DFT results

decomposition of SiH₂Cl₂* to SiH₂Cl* + Cl* on the Co/Si termination of CoSi(100) in the presence of preadsorbed cobalt (20.5 atoms/nm²), 1.17 nm² cell / optB88-vdW//rev-vdW-DF2 (remark: the same calculation in rev-vdW-DF2 missed its lab check on clean surfaces' barriers; it may split as it lands; the saddle is mainly another motion than the bond's breaking; further bonds break past the saddle) / ETS − EIS, with the adsorbed reactant as initial state 0.07 eV
the reaction cyclo[CH2CH2CH2CH2CHCH]* → cyclo[CH2CH2CH2CHCHCH]* + H* on Ir(111) / rev-vdW-DF2 (remark: this method missed its lab check) / ETS − EIS, with the adsorbed reactant as initial state 0.34 eV / transition-state energy relative to the gas-phase reactant -1.03 eV
elementary step CH₃NH* → CH₃N* + H* at the Al/Sc-terminated (111) surface of Al₃Sc / optB88-vdW//rev-vdW-DF2 (remark: the same calculation in rev-vdW-DF2 missed its lab check) / ETS − EIS, with the adsorbed reactant as initial state 0.82 eV
reaction Ru(EtCp)2* → Ru(EtCp)* + (EtCp)* on Ru(0001) precovered with 3.8 NH per nm², 1.59 nm² cell / RPBE//rev-vdW-DF2 (remark: a lower path, on which other bonds change too, may exist; the path may rise further; only an estimate, as no saddle converged; the reactant is unbound in this method, so this means little) / ETS − EIS, with the adsorbed reactant as initial state 2.15 eV
decomposition of adsorbed cyclic CH(O)CHCHCHCH to adsorbed cyclopentadienyl and adsorbed atomic oxygen on the (110) surface of molybdenum / RPBE//rev-vdW-DF2 / ETS − EIS, with the adsorbed reactant as initial state 0.28 eV
cleavage of adsorbed SiHI₃ into adsorbed SiI₃ and one H adatom on the Si-terminated (021) face of TiSi₂ in the C49 structure (lattice constants ordered a < c < b) / rev-vdW-DF2 (remark: this method missed its lab check) / ETS − EIS, with the adsorbed reactant as initial state 0.09 eV / transition-state energy relative to the gas-phase reactant -0.56 eV
cyclo[C(CH₂CH₃)CH₂CH₂CH₂CH]* -> cyclo[C(CH₂CH₃)CH₂CH₂CHCH]* + H* on Al-terminated RuAl(100) / rev-vdW-DF2 (remark: this method missed its lab check) / ETS − EIS, with the adsorbed reactant as initial state 0.90 eV / transition-state energy relative to the gas-phase reactant -0.09 eV
reaction B2* → 2 B* on Ru/Si-terminated CsCl-type RuSi(110) / optB88-vdW//rev-vdW-DF2 (remark: the same calculation in rev-vdW-DF2 missed its lab check) / ETS − EIS, with the adsorbed reactant as initial state 0.61 eV
loss of one H atom from adsorbed CH₃N to the W(110) surface, leaving CH₂N* and H* / optB88-vdW//rev-vdW-DF2 (remark: the same calculation in rev-vdW-DF2 missed its lab check) / ETS − EIS, with the adsorbed reactant as initial state 0.60 eV
CH₃NH* → CH₃N* + H* on the Si-terminated Mo₃Si(110) surface / rev-vdW-DF2 (remark: this method missed its lab check) / ETS − EIS, with the adsorbed reactant as initial state 1.37 eV
the reaction Ti(C2H4)(CH3)Cl2* → Ti(CH3)Cl2* + C2H4* on Al-terminated Al3Ti(110) / RPBE//rev-vdW-DF2 / ETS − EIS, with the adsorbed reactant as initial state 0.48 eV
fragmentation of adsorbed SiH₃SiH₂ into SiH₃ and SiH₂ adspecies on Si-terminated NbSi₂(10-12) / rev-vdW-DF2 (remark: this method missed its lab check; the surface itself rearranges; the barrier may be far too high, as the path may not begin at the reactant's lowest pose) / ETS − EIS, with the adsorbed reactant as initial state 0.84 eV
loss of one F atom from adsorbed AlF₃ to the Rh(111) surface, leaving AlF₂* and F* / rev-vdW-DF2 (remark: this method missed its lab check) / ETS − EIS, with the adsorbed reactant as initial state 1.16 eV / transition-state energy relative to the gas-phase reactant -0.10 eV
the reaction cyclo[CH2CH2CHCHCH]* → CpH* + H* on Ni(111) / rev-vdW-DF2 (remark: this method missed its lab check) / ETS − EIS, with the adsorbed reactant as initial state 0.33 eV
elementary step CH₂CHCH₂* → CH₂CHCH* + H* at the Ni/Si-terminated (111) surface of NiSi / optB88-vdW//rev-vdW-DF2 (remark: the same calculation in rev-vdW-DF2 missed its lab check; the barrier may be too low, as DFT didn't follow the whole path) / ETS − EIS, with the adsorbed reactant as initial state 1.38 eV
Al(N(CH₃)₂)Cl₂* → Al(N(CH₃)₂)Cl* + Cl* on the Al/Ir-terminated IrAl(110) surface / r²SCAN+rVV10//rev-vdW-DF2 (remark: the same calculation in rev-vdW-DF2 missed its lab check) / ETS − EIS, with the adsorbed reactant as initial state 0.34 eV / transition-state energy relative to the gas-phase reactant -2.48 eV
CHC(a) → CH(a) + C(a) on a tetragonal MoSi₂(112) slab terminated by Si / rev-vdW-DF2 (remark: this method missed its lab check; a much lower path may exist) / ETS − EIS, with the adsorbed reactant as initial state 2.09 eV
the reaction Al(N(CH3)2)(iPr-amd)* → Al(N(CH3)2)* + iPr-amd* on Al/Co-terminated CoAl(110), iPr-amd: N,N'-diisopropylacetamidinate / r²SCAN+rVV10//rev-vdW-DF2 (remark: the same calculation in rev-vdW-DF2 missed its lab check; the program warned about an electronic state; the slab's lower magnetic state isn't used) / ETS − EIS, with the adsorbed reactant as initial state 0.98 eV
cyclo[CH₂CH₂CH₂CH₂CH₂]_ads → cyclo[CH₂CH₂CH₂CH₂CH]_ads + H_ads at the cobalt (0001) surface / optB88-vdW//rev-vdW-DF2 (remark: the same calculation in rev-vdW-DF2 missed its lab check) / ETS − EIS, with the adsorbed reactant as initial state 0.92 eV / transition-state energy relative to the gas-phase reactant 0.32 eV
the reaction Si(CH3)3(N(C(CH3)(NCH(CH3)2))(CH(CH3)2))* → iPr-amd* + Si(CH3)3* on Cu(111), iPr-amd: N,N'-diisopropylacetamidinate / RPBE//rev-vdW-DF2 (remark: the surface itself rearranges; the reactant is unbound in this method, so this means little) / ETS − EIS, with the adsorbed reactant as initial state 2.60 eV
cyclo[CH(SiCl₂)CHCHCHCH]* -> cyclo[CH(SiCl)CHCHCHCH]* + Cl* on Si-terminated CoSi₂(111) / RPBE//rev-vdW-DF2 / ETS − EIS, with the adsorbed reactant as initial state 0.26 eV
reaction Zr(N(CH3)2)2* → Zr(CH3NCH2)(N(CH3)2)* + H* on Si-terminated ZrSi2(021) (axes c < a < b) / RPBE//rev-vdW-DF2 (remark: the barrier may be too low, as DFT didn't follow the whole path) / ETS − EIS, with the adsorbed reactant as initial state 1.04 eV
reaction Ta(Cp)* → Ta(cyclo[CCHCHCHCH])* + H* on N-terminated ε-TaN(10-11) / rev-vdW-DF2 (remark: this method missed its lab check) / ETS − EIS, with the adsorbed reactant as initial state 0.62 eV
elementary step CH₃NC(CH₃)NCH* → CH₃NC(CH₃)NC* + H* at the Al/Ni-terminated (110) surface of NiAl / RPBE//rev-vdW-DF2 / ETS − EIS, with the adsorbed reactant as initial state 1.02 eV
reaction cyclo[CH2CH2CH2CH2CH2CH]* → cyclo[CH2CH2CH2CH2CHCH]* + H* on Al-terminated γ-TiAl(110) / rev-vdW-DF2 (remark: this method missed its lab check) / ETS − EIS, with the adsorbed reactant as initial state 1.04 eV
the reaction WCl3* → WCl2* + Cl* on Si-terminated tetragonal WSi2(112) / r²SCAN+rVV10//rev-vdW-DF2 (remark: the same calculation in rev-vdW-DF2 missed its lab check) / ETS − EIS, with the adsorbed reactant as initial state 0.02 eV
the reaction Mo(H2O)N* → MoN* + H2O* on Mo/N-terminated β-Mo2N(001) / optB88-vdW//rev-vdW-DF2 (remark: the same calculation in rev-vdW-DF2 missed its lab check) / ETS − EIS, with the adsorbed reactant as initial state 0.55 eV
reaction dmap* → CH3CHCH2N(CH3)CH3* + O* on Al-terminated θ-CuAl2(001), dmap: 1-dimethylamino-2-propoxide / optB88-vdW//rev-vdW-DF2 (remark: the same calculation in rev-vdW-DF2 missed its lab check; a structure isn't fully relaxed) / ETS − EIS, with the adsorbed reactant as initial state 0.94 eV
reaction Ti(N(CH3)2)2(HCl)(NH2)* → Ti(N(CH3)2)2(NH2)* + HCl* on N/Ti-terminated TiN(100) / r²SCAN+rVV10//rev-vdW-DF2 (remark: the same calculation in rev-vdW-DF2 missed its lab check; only an estimate, as no saddle converged; a reactant or product has no intact minimum; further bonds break past the saddle) / ETS − EIS, with the adsorbed reactant as initial state 0.30 eV
reaction TiCpCl3* → Ti(cyclo[CCHCHCHCH])Cl3* + H* on Si-terminated TiSi(210) (axes b < c < a) / RPBE//rev-vdW-DF2 (remark: the barrier may be too low, as DFT didn't follow the whole path) / ETS − EIS, with the adsorbed reactant as initial state 1.19 eV / transition-state energy relative to the gas-phase reactant 0.91 eV
surface reaction cyclo[CH(SiH₂)CHCHCHCH](ads) → Cp(ads) + SiH₂(ads) on Si-terminated PtSi(011) in the b < a < c setting / RPBE//rev-vdW-DF2 (remark: a much lower path may exist) / ETS − EIS, with the adsorbed reactant as initial state 0.93 eV
reaction Ta((CH3)3CN)(N(CH3)2)3* → Ta(N(CH3)2)3* + (CH3)3CN* on Al-terminated Al3Ta(110) / optB88-vdW//rev-vdW-DF2 (remark: the same calculation in rev-vdW-DF2 missed its lab check) / ETS − EIS, with the adsorbed reactant as initial state 1.51 eV / transition-state energy relative to the gas-phase reactant -1.18 eV